First-principles data

Q: What does harmonic transition-state theory on RPBE//rev-vdW-DF2 give for NH2NH* dissociation to NH2N* + H* at the (0001) surface of ruthenium?
A: The log10 of the forward rate constant in s⁻¹ (200 °C) is 1.5, the log10 of the forward rate constant in s⁻¹ (300 °C) is 3.7, the log10 of the forward rate constant in s⁻¹ (400 °C) is 5.2 and the log10 of the backward rate constant in s⁻¹ (300 °C, per site at unit coverages) is 0.9.

Task: estimate the harmonic transition-state theory on RPBE//rev-vdW-DF2 result for the surface reaction chain-C6(ads) → CCCC(ads) + C2(ads) on Mo(110) (chain-C6: a chain of bare carbon atoms).
Answer: log10 of the forward rate constant in s⁻¹ (200 °C) 6.9, log10 of the forward rate constant in s⁻¹ (300 °C) 8.1, log10 of the forward rate constant in s⁻¹ (400 °C) 8.9 and log10 of the backward rate constant in s⁻¹ (300 °C, per site at unit coverages) -0.3